DFT results

hybrid DFT (HSE06) run on LiAg3TiSeS3 [R3m] (remark: doubtful: it includes the strain energy of another functional's geometry) finished: energy of mixing from LiAg3TiSe4 and LiAg3TiS4 in the P-43m structure = 0.015 meV/atom
DFT (r2SCAN) run on LiAg3TiSe2S2 [Cmm2] (remark: doubtful: the cell and its end members may not have kept one structure) finished: energy of mixing from LiAg3TiSe4 and LiAg3TiS4 in the P-43m structure = -0.847 meV/atom